Simulation summary

Within r2SCAN, gurimite (Ba3O8V2) (biaxially strained by +2% in the (0001) plane, cell otherwise fixed) (remark: doubtful: two programs disagree under PBEsol) is found to have a strain energy of 5.511 meV per atom.
Within r2SCAN, B-O5Ta2 ((001) biaxial strain, ε = +1%) is found to have a strain energy of 1.940 meV per atom and an average in-plane normal stress (+ tensile, − compressive) of 2.851 GPa.
Ag3AuCd2O8 [P-1] (biaxially strained by -3.6% in the (010) plane, cell otherwise fixed) was studied in r2SCAN, where its strain energy equals 33.58 meV per atom and its average in-plane normal stress (+ tensile, − compressive) equals -12.70 GPa.
CNTi2 [C2/m] (+1.5% [100] uniaxial strain) was studied in CHGNet 0.3.0 (machine-learned potential), where its strain energy equals 1.525 meV per atom and its σ_uniaxial (tensile > 0) equals 3.287 GPa.
Within r2SCAN, In2Cu3SnSb3 [Cm] (+1.5% uniaxial strain along [010]) (remark: doubtful: the k-mesh, or the interpolation on it, may be too coarse) is found to have a strain energy of 0.349 meV per atom and a σ_uniaxial (tensile > 0) of 0.155 GPa.
Bi2FeO6Ti [R-3] ((0001) biaxial strain, ε = -3%) was studied in PET-OMat-S (machine-learned potential), where its strain energy equals 17.55 meV per atom and its average in-plane normal stress (+ tensile, − compressive) equals -7.166 GPa.
alpha-Ga4GeO8 [C2/m] (-3% uniaxial strain along [010]) was studied in GFN1-xTB (tight binding), where its strain energy equals 5.377 meV per atom and its σ_uniaxial (tensile > 0) equals -4.614 GPa.
C6Ti5V [C2/m] ((100) biaxial strain, ε = +1.5%) was studied in GFN1-xTB (tight binding), where its strain energy equals 6.109 meV per atom and its average in-plane normal stress (+ tensile, − compressive) equals 6.569 GPa.
B3Cr2 [Cmcm] (under +2.4% shear between [100] and [001]) was studied in PET-OMat-S (machine-learned potential), where its strain energy equals 2.855 meV per atom and its shear stress equals 4.836 GPa.
Within PBEsol, CSi9Sn4 [Cm] (-0.8% [001] uniaxial strain) is found to have a strain energy of 0.619 meV per atom and a σ_uniaxial (tensile > 0) of -1.148 GPa.
Within PET-OMat-S (machine-learned potential), Ni4RhTa [F-43m] ((111) biaxial strain, ε = -1%) is found to have a strain energy of 3.275 meV per atom and an average in-plane normal stress (+ tensile, − compressive) of -4.383 GPa.
Within PBEsol, Ba2O6SrW [C2/m] ((010) biaxial strain, ε = +2.25%) is found to have a strain energy of 8.704 meV per atom and an average in-plane normal stress (+ tensile, − compressive) of 4.043 GPa.
Al4Cr3 [I4/mmm] ((001) biaxial strain, ε = -1.6%) was studied in PBEsol, where its strain energy equals 5.209 meV per atom and its average in-plane normal stress (+ tensile, − compressive) equals -3.883 GPa.
CdPb4Te5 [I4/mmm] ((001) biaxial strain, ε = -2%) was studied in r2SCAN, where its strain energy equals 10.43 meV per atom and its average in-plane normal stress (+ tensile, − compressive) equals -2.569 GPa.
scheelite-type CaMoO4 [I41/a] ((100) biaxial strain, ε = -0.8%) was studied in PBEsol, where its strain energy equals 0.835 meV per atom and its average in-plane normal stress (+ tensile, − compressive) equals -1.036 GPa.
Within MACE-MPA-0 (machine-learned potential), HfMoN6Zr4 [Pm] (+1.2% [001] uniaxial strain) is found to have a strain energy of 1.309 meV per atom and a σ_uniaxial (tensile > 0) of 2.920 GPa.
GeSiTa4V6 [P-3m1] ((0001) biaxial strain, ε = -1%) was studied in PET-OMAD-S (machine-learned potential), where its strain energy equals 2.766 meV per atom and its average in-plane normal stress (+ tensile, − compressive) equals -3.125 GPa.
Within rigid-ion Morse (force field), Al2MgO4 spinel [Fd-3m] (+1.5% [111] uniaxial strain) is found to have a strain energy of 2.003 meV per atom and a σ_uniaxial (tensile > 0) of 4.587 GPa.
CdHgSeTe4Zn3 [Pm] (-1.5% [010] uniaxial strain) was studied in PBEsol, where its strain energy equals 0.830 meV per atom and its σ_uniaxial (tensile > 0) equals -0.651 GPa.
MoRu3 [Pmm2] (+2% [010] uniaxial strain) was studied in PET-OMat-S (machine-learned potential), where its strain energy equals 6.807 meV per atom and its σ_uniaxial (tensile > 0) equals 7.650 GPa.
Within PET-OMat-S (machine-learned potential), CoHfNbSi2 [C2/m] ((010) biaxial strain, ε = -3%) is found to have a strain energy of 24.96 meV per atom and an average in-plane normal stress (+ tensile, − compressive) of -9.114 GPa.
AgNbO4Zn [I-4] ((001) biaxial strain, ε = +0.75%) was studied in PET-OMat-S+D3(BJ) (machine-learned potential), where its strain energy equals 0.150 meV per atom and its average in-plane normal stress (+ tensile, − compressive) equals 0.196 GPa.
AlAuCuInTe4 [I-4] ((110) biaxial strain, ε = +1.6%) was studied in LDA, where its strain energy equals 4.304 meV per atom and its average in-plane normal stress (+ tensile, − compressive) equals 1.545 GPa.
Within PET-MAD-S 1.6+D3(BJ) (machine-learned potential), C3H9ClSi [P21/m] (under +1.8% shear between [001] and [010]) is found to have a strain energy of 0.052 meV per atom and a shear stress of 0.081 GPa.